NASICON-type NaHf<sub>2</sub>(AsO<sub>4</sub>)<sub>3</sub>, As on the Hf site, in the growth that favours it most | r2SCAN with HSE06 band edges (remark: further charges may be stable) | defect formation energy with E<sub>F</sub> halfway between the VBM and CBM 1.38 eV
Ruddlesden-Popper Sr2TiO4 [I4/mmm], Al on Ti's site, in the growth that favours it most | r2SCAN with HSE06 band edges (remark: further charges may be stable) | defect formation energy with E<sub>F</sub> halfway between the VBM and CBM -0.12 eV
pyrochlore lanthanum hafnium oxide, substitutional F on the O site, site 48f at 0.42 0.12 0.12, in the growth that favours it most | r2SCAN with HSE06 band edges | defect formation energy with E<sub>F</sub> halfway between the VBM and CBM -1.08 eV
tetragonal scheelite bismuth orthovanadate, Bi on the vanadium site, in the growth that favours it most | r2SCAN with HSE06 band edges (remark: further charges may be stable) | defect formation energy with E<sub>F</sub> halfway between the VBM and CBM 1.95 eV
monoclinic TiSnO<sub>4</sub> [Cm, No. 8], Ti self-interstitial, in the growth that favours it most | r2SCAN with HSE06 band edges (remark: further charges may be stable) | defect formation energy with E<sub>F</sub> halfway between the VBM and CBM -1.29 eV
tetragonal lithium calcium germanate [I-42m, No. 121], substitutional Sb on the Ge site, in the growth that favours it most | r2SCAN with HSE06 band edges | defect formation energy with E<sub>F</sub> halfway between the VBM and CBM 0.83 eV
monoclinic calcium magnesium tungstate [P2<sub>1</sub>/c, No. 14], substitutional Li on the Mg site, in the growth that favours it most | r2SCAN with HSE06 band edges | defect formation energy with E<sub>F</sub> halfway between the VBM and CBM 0.35 eV
NASICON-type RbSn<sub>2</sub>(PO<sub>4</sub>)<sub>3</sub>, substitutional Sb on the Sn site, site 6c at 0 0 0.34, in the growth that favours it most | r2SCAN with HSE06 band edges | defect formation energy with E<sub>F</sub> halfway between the VBM and CBM 0.00 eV